Task: estimate the r²SCAN+rVV10 result for Zr4NbMo12SbO48 (P31m).
Answer: theoretical energy gap 1.87 eV

Q: What does HSE06 give for CsNdSe2 (P63/mmc) (remark: 4f levels left out)?
A: The theoretical energy gap is 2.63 eV.

Q: What does r²SCAN+rVV10 give for C4H4I2 (P-1)?
A: The theoretical energy gap is 2.75 eV.

Q: What does HSE06 give for Si3C2 (Pnna)?
A: The theoretical energy gap is 1.78 eV.

Task: estimate the HSE06 result for Ag2Te (P2_12_12_1).
Answer: theoretical energy gap 0.52 eV
When Ag2Te (P21/c) is measured, the band gap is 0.06 eV.

Q: What does G0W0 with spin-orbit coupling give for La4Pd2ThTe8 (I-4)?
A: The theoretical energy gap is 1.47 eV.

Task: estimate the HSE06 result for ZnBe2SeS2 (Cmc2_1).
Answer: theoretical energy gap 4.10 eV

Q: What does HSE06 give for NaSrCu2ScTiS6 (P2_1)?
A: The theoretical energy gap is 1.12 eV.

Q: What does r²SCAN give for TaW8 (R-3)?
A: The theoretical energy gap is 0.00 eV.

Q: What does r²SCAN give for Tl2MoO6 (C2/c)?
A: The theoretical energy gap is 1.07 eV.

Task: estimate the HSE06 result for KTlSe2 (I4/mcm).
Answer: theoretical energy gap 1.97 eV

Task: estimate the r²SCAN result for YScS3 (R3c).
Answer: theoretical energy gap 2.34 eV

Task: estimate the r²SCAN+rVV10 result for MoIn31Sn16SbTe15 (P1).
Answer: theoretical energy gap 0.30 eV

Task: estimate the r²SCAN result for thiospinel Ni2CoS4 (Fd-3m).
Answer: theoretical energy gap 0.00 eV
Measurements on Ni2CoS4 (Fd-3m) find a band gap of 0 eV (spinel, metallic, no gap).

Q: What does HSE06 give for CuGeAsS (R3m)?
A: The theoretical energy gap is 0.34 eV.

Q: What does GW (G₀W₀@r²SCAN) give for CaY2Te4 (Pnma) (start: r²SCAN)?
A: The theoretical energy gap is 2.70 eV.

Task: estimate the r²SCAN result for YPd5Te (P4/mmm).
Answer: theoretical energy gap 0.00 eV

Q: What does r²SCAN give for BiMgNbO6 (P-42_1m)?
A: The theoretical energy gap is 0.92 eV.

Q: What does HSE06 give for SnP2O7 (P2_12_12_1)?
A: The theoretical energy gap is 5.67 eV.

Task: estimate the HSE06 result for TiSnO4 (P2/c).
Answer: theoretical energy gap 4.36 eV

Q: What does HSE06 give for MgCdZnF6 (P4_2nm)?
A: The theoretical energy gap is 6.32 eV.

Q: What does r²SCANh give for Cu4Mg8Al3GeSe16 (Cm)?
A: The theoretical energy gap is 0.56 eV.

Task: estimate the SCAN result for Ag2Rh2O7 (Fd-3m).
Answer: theoretical energy gap 0.00 eV

Q: What does r²SCAN give for NiIrP (P4/nmm)?
A: The theoretical energy gap is 0.00 eV.